DFT results

| Formula | Space group | Case | Method | Remark | Result |
|---|---|---|---|---|---|
| polar Pca2₁ phase of ZrO2 with 3.12 cat.% Mg and compensating vacancies on 1.56% of O sites | - | zero stress, single Zr31MgO63 SQS, single domain, axis 1 ∥ long axis, axis 3 ∥ P (fluorite reference) | r²SCAN | not checked against measurements | elastic constant C11 334 GPa; elastic constant C22 374 GPa; elastic constant C33 377 GPa; elastic constant C23 123 GPa; elastic constant C13 98 GPa; elastic constant C12 127 GPa |
| Ir5Sn7 | I4mm | r2SCAN-relaxed structure | r²SCAN | - | mean Fermi velocity 4.25 ×10⁵ m/s |
| Al(110) slab, initially bare, with H surface coverage of 8.9 atoms per square nanometre | - | reaction 1/2 H2(g) → H(surface), cell area 0.90 nm² | rev-vdW-DF2//r2SCAN+rVV10 | r2SCAN+rVV10 missed its lab check; a rebuilt layer, which a real surface needn't reach | mean reaction energy (from zero up to this coverage) 0.01 eV; mean reaction energy (from 6.7 per nm² up to this coverage) 0.05 eV |
| the gas-phase dissociative ionization e⁻ + CoCp(CO)(PH3) → Co(CO)(PH3)⁺ + Cp + 2 e⁻ | - | - | B2GP-PLYP-D3(BJ)//ωB97X-D3(BJ) | not checked against measurements | thermochemical threshold energy at 0 K 10.57 eV |